4H-silicon carbide, Li(Si) defect, polytype 4H, cubic (k) Si site, charge state -3, N_def = 1E20 cm^-3, direction-averaged, carrier scattering of phonons omitted
functional: PBEsol (partly with r²SCAN force constants) + T-matrix and Boltzmann transport
remark: the same calculation in r2SCAN missed its lab check on dopants that give free carriers
lattice thermal conductivity at 300 K (with only the defect's mass change): 354 W/(m K)